Computed values

r2SCAN predicts that the (001) surface of Ba2La2Sc2HfRu2As2O8 [I4/mmm] has a surface energy σ of 0.98 J/m2.

Boltzmann transport at a constant relaxation time (r2SCAN's bands fitted to HSE06's, with spin-orbit coupling) gives Cu2ZnGeTe4 [I-42m] (temperature: 300, bands: hse06, doping: 20) a Seebeck coefficient at room temperature and an electron concentration of 10²⁰ cm⁻³ in the constant relaxation time approximation of -58 uV/K, an electron conductivity effective mass m*c (n = 10²⁰ cm⁻³, T = 300 K) of 0.27 m0, a complexity factor Nv*K* at an electron doping level of 10²⁰ cm⁻³ and T = 300 K of 1.9, a maximum n-type power factor at room temperature (τ = 10 fs) of 3.7 μW/(cm K²), a peak thermoelectric power factor (PF) for electrons along the most favorable axis at room temperature with a constant relaxation time of 10 fs of 4.1 μW/(cm K²) and a best-to-worst-axis S²σ ratio at room temperature, at the electron concentration that maximises the best-axis S²σ of 1.4.